First-principles data

When AsS$_2$ (P$\bar{3}$m1, no. 164) is calculated with PET-OMat-S (machine-learned potential) (remark: doubtful: it includes the strain energy of another functional's geometry), the energy relative to the C2/m structure is 82.44 meV/atom.
When FePdNi (P$\bar{6}$m2, no. 187) is calculated with r²SCAN, the energy relative to the C2/m structure is 65.88 meV/atom, the Poisson's ratio (Hill average) is 0.325, the longitudinal speed of sound in a polycrystal is 5.450 km/s, the transverse speed of sound in a polycrystal is 2.774 km/s and the elastic Debye temperature is 396.9 K.
We ran PET-MAD-S 1.6 (machine-learned potential) on C (carbon) (Cmcm, no. 63) and found that its energy relative to the C2/m structure is 90.77 meV/atom.
When O (Cmme) is calculated with HSE06+D3, the energy relative to the C2/m structure is 409.6 meV/atom.
When TiS2 (P63/mmc) is calculated with LDA (VWN) (remark: doubtful: it includes the strain energy of another functional's geometry), the energy relative to the C2/m structure is -32.88 meV/atom.
When CuS (P63/mmc) is calculated with RPA@r²SCAN, the energy relative to the C2/m structure is 83.81 meV/atom.
When fluorite-type silicon dioxide is calculated with PBE0 (remark: doubtful: it includes the strain energy of another functional's geometry), the energy relative to the C2/m structure is 1160 meV/atom.
We ran r²SCAN+rVV10 on SbSe$_2$ (C2/m, no. 12) (started as C2) (remark: doubtful: it includes the strain energy of another functional's geometry) and found that its energy relative to the C2/m structure is 0.49 meV/atom.
When Sc$_2$O$_3$ (scandia) (R$\bar{3}$, no. 148) is calculated with AM05 (remark: doubtful: it includes the strain energy of another functional's geometry), the energy relative to the C2/m structure is 7.45 meV/atom.
When CdI2-type silicon disulfide is calculated with rev-vdW-DF2, the energy relative to the C2/m structure is -124.7 meV/atom.
We ran GGA-PBEsol on SrHOCl (P6$_3$mc, no. 186) and found that its energy relative to the C2/m structure is -6.71 meV/atom.
We ran revTPSS on CaCu$_2$Sn$_2$ (P4/nmm, no. 129) (remark: doubtful: it includes the strain energy of another functional's geometry) and found that its energy relative to the C2/m structure is 35.85 meV/atom.
When CoGe (cobalt monogermanide) (P6$_3$/mmc, no. 194) (started as P63/mmc) is calculated with PET-OMat-S (machine-learned potential), the energy relative to the C2/m structure is 49.05 meV/atom.
When rhombohedral BaBiO3 (R-3) is calculated with MACE-MPA-0 (machine-learned potential), the energy relative to the C2/m structure is -0.27 meV/atom.
When WAs$_2$ (tungsten diarsenide) (Cmc2$_1$, no. 36) is calculated with LAK (remark: doubtful: it includes the strain energy of another functional's geometry), the energy relative to the C2/m structure is 57.47 meV/atom.
We ran OFR2 on CrAs$_2$ (chromium diarsenide) (Cmc2$_1$, no. 36) and found that its energy relative to the C2/m structure is 30.98 meV/atom.
When wurtzite indium(III) antimonide is calculated with PET-MAD-S 1.6 (machine-learned potential), the energy relative to the C2/m structure is -355.6 meV/atom.
We ran LDA on NbTe$_2$ (niobium ditelluride) (Pa$\bar{3}$, no. 205) (remark: doubtful: it includes the strain energy of another functional's geometry) and found that its energy relative to the C2/m structure is 414.5 meV/atom.
We ran SCAN+rVV10 on PdSnSe$_4$ (C2/m, no. 12) (started as P-1) and found that its energy relative to the C2/m structure is 0.01 meV/atom.
We ran PET-OMat-S (machine-learned potential) on BiI (bismuth monoiodide) (Pm$\bar{3}$m, no. 221) (remark: doubtful: it includes the strain energy of another functional's geometry) and found that its energy relative to the C2/m structure is 564.2 meV/atom.
We ran r²SCAN on monoclinic NaSbS2 (C2/c) (started as P-1) and found that its energy relative to the C2/m structure is -25.80 meV/atom.
We ran RPA@r²SCAN on AsSb (P6$_3$/mmc, no. 194) and found that its energy relative to the C2/m structure is 173.4 meV/atom.
When Zr$_2$PdSi$_2$ (P4/mbm, no. 127) is calculated with GGA-PBEsol, the energy relative to the C2/m structure is 19.91 meV/atom.